First-principles data

hexagonal boron nitride, V_B center, at the measured lattice, charge 0, spin 1/2, about C2v symmetry, nucleus: B with 3 N at 1.41 to 1.45 Å, 1.41 Å from the atom with the most spin, mean of 2 alike by PBEsol on HSE06 geometries (remark: may be spin-contaminated) -> a_iso(¹¹B) -8.22 MHz, ¹¹B anisotropic hyperfine constant b (A∥ = a + 2b) 5.21 MHz, boron-11 quadrupole coupling constant (QCC) 3.16 MHz, N↑ − N↓ in the atom's Voronoi cell 0.007 electrons